DFT results

PBEsol run on Ti₂Si₃C₃Sn₂ (space group P3m1) finished: net spin moment = 0.08 μB/atom
LDA run on Fe3PtNi3 (space group R3m), -2.4% biaxial strain in the (0001) plane finished: net spin moment = 1.43 μB/atom
PBE run on L10 IrMn, -2.4% (110) biaxial strain finished: net spin moment = 0.00 μB/atom
PBE run on ZrMo3Fe3Si6 (space group Cmm2) (remark: not the ground state) finished: net spin moment = 0.49 μB/atom
PW91 run on MnFe₂Co (space group Immm) finished: net spin moment = 1.93 μB/atom
PBE+U run on KLaMnO₃ (space group C2/m) finished: net spin moment = 0.00 μB/atom
vdW-DF-cx run on VSnS₄, free-standing 2D crystal, lattice parameters set to VSnSe₄ values (remark: doubtful) finished: net spin moment = 0.13 μB/atom
PBEsol run on MgMn (space group Pm3̄m) finished: net spin moment = 0.00 μB/atom